Calculated properties

1. the reaction Ru(Me-amd)2(CO)2* → Ru(CH3NC(CH3)NCH2)(Me-amd)(CO)2* + H* on Ru(10-15) precovered with 5.9 CO per nm², 1.69 nm² cell, Me-amd: N,N'-dimethylacetamidinate: harmonic transition-state theory on rev-vdW-DF2 (remark: this method missed its lab check on clean surfaces' barriers; any barrier to entering the layer is left out; may be too fast, as any rise to the separated fragments isn't counted) log10 of the probability of reaction per impinging gas molecule at 300 °C, provided the layer does not block it 0.0
2. dissociation of adsorbed MoO₂I₂ into adsorbed MoO₂I and I on H-precovered Mo(110) (10.7 H atoms per nm²), A = 1.12 nm²: harmonic transition-state theory on optB88-vdW//rev-vdW-DF2 (remark: the same calculation in rev-vdW-DF2 missed its lab check on clean surfaces' barriers; may be too fast, as any rise to the separated fragments isn't counted) log10 of the probability of reaction per impinging gas molecule at 300 °C, provided the layer does not block it 0.0
3. the reaction H2O2* → OOH* + H* on Rh(111) precovered with 3.0 CH2CHCH2 per nm², 1.01 nm² cell: harmonic transition-state theory on optB88-vdW//rev-vdW-DF2 (remark: the same calculation in rev-vdW-DF2 missed its lab check on clean surfaces' barriers; any barrier to entering the layer is left out; may be too fast, as any rise to the separated fragments isn't counted; a reactant or product has no intact minimum) log10 of the probability of reaction per impinging gas molecule at 300 °C, provided the layer does not block it -0.9
4. formation of CH₃CHI* and H* from CH₃CH₂I* on the Ir(111) slab with EtCp preadsorbed at a surface density of 1.9 nm⁻², A = 1.61 nm²: harmonic transition-state theory on r2SCAN+rVV10//rev-vdW-DF2 (remark: the same calculation in rev-vdW-DF2 missed its lab check on clean surfaces' barriers; any barrier to entering the layer is left out; may be too fast, as any rise to the separated fragments isn't counted; a reactant or product has no intact minimum) log10 of the probability of reaction per impinging gas molecule at 300 °C, provided the layer does not block it -2.1